First-principles data

We ran r²SCAN + spin-orbit coupling on electrons in AgHg<sub>2</sub>AlTe<sub>4</sub> (I-42m) (remark: The undoped crystal's own electrons and holes change the coefficient by 10 μV/K or more up to 10¹⁸ per cm³ at 600 K and up to 10¹⁸ at 900 K, and the second set's often at heavier doping and lower temperature too. Those values hang on the gap, and on giving electrons and holes the same relaxation time. r2SCAN usually makes a gap too narrow. HSE06 gives these bands a gap of 0.74 eV) and found that its Seebeck coefficient S at room temperature and doping concentration 1e+18 cm⁻³ is -138 uV/K and its Seebeck coefficient S at room temperature and doping concentration 1e+19 cm⁻³ is -47 uV/K. When electrons in MgHg<sub>2</sub>Se<sub>3</sub> (Imm2) is calculated with r²SCAN + spin-orbit coupling (remark: The undoped crystal's own electrons and holes change the coefficient by 10 μV/K or more up to 10¹⁸ per cm³ at 900 K, and the second set's often at heavier doping and lower temperature too. Those values hang on the gap, and on giving electrons and holes the same relaxation time. r2SCAN usually makes a gap too narrow. HSE06 gives these bands a gap of 0.88 eV), the Seebeck coefficient S at room temperature and doping concentration 1e+18 cm⁻³ is -166 uV/K and the Seebeck coefficient S at room temperature and doping concentration 1e+19 cm⁻³ is -55 uV/K. When holes in Pd(SO<sub>4</sub>)<sub>2</sub> (C2/m) is calculated with r²SCAN + spin-orbit coupling (remark: The undoped crystal's own electrons and holes change the coefficient by 10 μV/K or more up to 10¹⁸ per cm³ at 900 K, and the second set's often at heavier doping and lower temperature too. Those values hang on the gap, and on giving electrons and holes the same relaxation time. r2SCAN usually makes a gap too narrow. HSE06 gives these bands a gap of 2.83 eV; The holes are so heavy that they may hop rather than move in bands, which the calculation assumes), the Seebeck coefficient S at room temperature and doping concentration 1e+18 cm⁻³ is 801 uV/K, the Seebeck coefficient S at room temperature and doping concentration 1e+19 cm⁻³ is 603 uV/K, the Seebeck coefficient S at room temperature and doping concentration 1e+20 cm⁻³ is 404 uV/K and the Seebeck coefficient S at room temperature and doping concentration 1e+21 cm⁻³ is 201 uV/K. We ran HSE06 + spin-orbit coupling on holes in La3CuSnSe7 (P6_3, #173) and found that its Seebeck coefficient S at room temperature and doping concentration 1e+18 cm⁻³ is 529 uV/K, its Seebeck coefficient S at room temperature and doping concentration 1e+19 cm⁻³ is 332 uV/K, its Seebeck coefficient S at room temperature and doping concentration 1e+20 cm⁻³ is 148 uV/K and its Seebeck coefficient S at room temperature and doping concentration 1e+21 cm⁻³ is 31 uV/K. We ran r²SCAN + spin-orbit coupling on holes in Ag<sub>2</sub>GaAlTe<sub>4</sub> (I-4) and found that its Seebeck coefficient S at room temperature and doping concentration 1e+18 cm⁻³ is 394 uV/K, its Seebeck coefficient S at room temperature and doping concentration 1e+19 cm⁻³ is 217 uV/K, its Seebeck coefficient S at room temperature and doping concentration 1e+20 cm⁻³ is 104 uV/K and its Seebeck coefficient S at room temperature and doping concentration 1e+21 cm⁻³ is 37 uV/K. When holes in SrCaZnSb<sub>2</sub> (Cmc2<sub>1</sub>) is calculated with r²SCAN + spin-orbit coupling (remark: The undoped crystal's own electrons and holes change the coefficient by 10 μV/K or more up to 10¹⁹ per cm³ at 600 K and up to 10¹⁹ at 900 K, and the second set's often at heavier doping and lower temperature too. Those values, of which some even have their sign reversed, hang on the gap, and on giving electrons and holes the same relaxation time. r2SCAN usually makes a gap too narrow. HSE06 gives these bands a gap of 0.42 eV), the Seebeck coefficient S at room temperature and doping concentration 1e+18 cm⁻³ is 353 uV/K, the Seebeck coefficient S at room temperature and doping concentration 1e+19 cm⁻³ is 171 uV/K and the Seebeck coefficient S at room temperature and doping concentration 1e+20 cm⁻³ is 66 uV/K. When electrons in Cu<sub>2</sub>ZnSnTe<sub>3</sub>Se (Cm) is calculated with HSE06 + spin-orbit coupling, the Seebeck coefficient S at room temperature and doping concentration 1e+18 cm⁻³ is -299 uV/K, the Seebeck coefficient S at room temperature and doping concentration 1e+19 cm⁻³ is -127 uV/K and the Seebeck coefficient S at room temperature and doping concentration 1e+20 cm⁻³ is -51 uV/K. When electrons in Sr2Pb (Pnma) is calculated with r²SCAN + spin-orbit coupling (remark: The undoped crystal's own electrons and holes change the coefficient by 10 μV/K or more up to 10¹⁸ per cm³ at 600 K and up to 10¹⁹ at 900 K, and the second set's often at heavier doping and lower temperature too. Those values hang on the gap, and on giving electrons and holes the same relaxation time. r2SCAN usually makes a gap too narrow. HSE06 gives these bands a gap of 0.12 eV), the Seebeck coefficient S at room temperature and doping concentration 1e+18 cm⁻³ is -252 uV/K, the Seebeck coefficient S at room temperature and doping concentration 1e+19 cm⁻³ is -151 uV/K, the Seebeck coefficient S at room temperature and doping concentration 1e+20 cm⁻³ is -75 uV/K and the Seebeck coefficient S at room temperature and doping concentration 1e+21 cm⁻³ is -36 uV/K. When holes in Sr<sub>2</sub>Si<sub>5</sub>N<sub>8</sub> (Pmn2<sub>1</sub>) is calculated with HSE06 + spin-orbit coupling, the Seebeck coefficient S at room temperature and doping concentration 1e+18 cm⁻³ is 619 uV/K, the Seebeck coefficient S at room temperature and doping concentration 1e+19 cm⁻³ is 421 uV/K, the Seebeck coefficient S at room temperature and doping concentration 1e+20 cm⁻³ is 230 uV/K and the Seebeck coefficient S at room temperature and doping concentration 1e+21 cm⁻³ is 75 uV/K. We ran HSE06 + spin-orbit coupling on holes in ordered Hg<sub>0.25</sub>Cd<sub>0.75</sub>Te (P-4m2) and found that its Seebeck coefficient S at room temperature and doping concentration 1e+18 cm⁻³ is 454 uV/K, its Seebeck coefficient S at room temperature and doping concentration 1e+19 cm⁻³ is 260 uV/K, its Seebeck coefficient S at room temperature and doping concentration 1e+20 cm⁻³ is 98 uV/K and its Seebeck coefficient S at room temperature and doping concentration 1e+21 cm⁻³ is 33 uV/K. When electrons in Ag<sub>2</sub>TiTeO<sub>6</sub> (R3) is calculated with r²SCAN + spin-orbit coupling, the Seebeck coefficient S at room temperature and doping concentration 1e+18 cm⁻³ is -412 uV/K, the Seebeck coefficient S at room temperature and doping concentration 1e+19 cm⁻³ is -222 uV/K, the Seebeck coefficient S at room temperature and doping concentration 1e+20 cm⁻³ is -83 uV/K and the Seebeck coefficient S at room temperature and doping concentration 1e+21 cm⁻³ is -23 uV/K. We ran r²SCAN + spin-orbit coupling on holes in LiNO3·3H2O (Cmcm) (remark: The holes are so heavy that they may hop rather than move in bands, which the calculation assumes) and found that its Seebeck coefficient S at room temperature and doping concentration 1e+18 cm⁻³ is 774 uV/K, its Seebeck coefficient S at room temperature and doping concentration 1e+19 cm⁻³ is 576 uV/K, its Seebeck coefficient S at room temperature and doping concentration 1e+20 cm⁻³ is 378 uV/K and its Seebeck coefficient S at room temperature and doping concentration 1e+21 cm⁻³ is 182 uV/K. When holes in TiCoBi (F-43m) is calculated with r²SCAN + spin-orbit coupling (remark: The undoped crystal's own electrons and holes change the coefficient by 10 μV/K or more up to 10¹⁹ per cm³ at 900 K, and the second set's often at heavier doping and lower temperature too. Those values hang on the gap, and on giving electrons and holes the same relaxation time. HSE06 gives these bands a gap of 1.10 eV), the Seebeck coefficient S at room temperature and doping concentration 1e+18 cm⁻³ is 620 uV/K, the Seebeck coefficient S at room temperature and doping concentration 1e+19 cm⁻³ is 423 uV/K, the Seebeck coefficient S at room temperature and doping concentration 1e+20 cm⁻³ is 237 uV/K and the Seebeck coefficient S at room temperature and doping concentration 1e+21 cm⁻³ is 118 uV/K. When holes in NaMgAs (P4/nmm) is calculated with HSE06 + spin-orbit coupling, the Seebeck coefficient S at room temperature and doping concentration 1e+18 cm⁻³ is 528 uV/K, the Seebeck coefficient S at room temperature and doping concentration 1e+19 cm⁻³ is 341 uV/K, the Seebeck coefficient S at room temperature and doping concentration 1e+20 cm⁻³ is 193 uV/K and the Seebeck coefficient S at room temperature and doping concentration 1e+21 cm⁻³ is 69 uV/K. We ran r²SCAN + spin-orbit coupling on holes in Sr<sub>5</sub>P<sub>4</sub> (Cmce) (remark: The undoped crystal's own electrons and holes change the coefficient by 10 μV/K or more up to 10¹⁸ per cm³ at 900 K, and the second set's often at heavier doping and lower temperature too. Those values hang on the gap, and on giving electrons and holes the same relaxation time. r2SCAN usually makes a gap too narrow. HSE06 gives these bands a gap of 1.49 eV) and found that its Seebeck coefficient S at room temperature and doping concentration 1e+18 cm⁻³ is 537 uV/K, its Seebeck coefficient S at room temperature and doping concentration 1e+19 cm⁻³ is 340 uV/K, its Seebeck coefficient S at room temperature and doping concentration 1e+20 cm⁻³ is 151 uV/K and its Seebeck coefficient S at room temperature and doping concentration 1e+21 cm⁻³ is 21 uV/K. We ran HSE06 + spin-orbit coupling on holes in Y<sub>3</sub>PO<sub>3</sub> (C2/m) and found that its Seebeck coefficient S at room temperature and doping concentration 1e+18 cm⁻³ is 557 uV/K, its Seebeck coefficient S at room temperature and doping concentration 1e+19 cm⁻³ is 359 uV/K, its Seebeck coefficient S at room temperature and doping concentration 1e+20 cm⁻³ is 170 uV/K and its Seebeck coefficient S at room temperature and doping concentration 1e+21 cm⁻³ is 44 uV/K.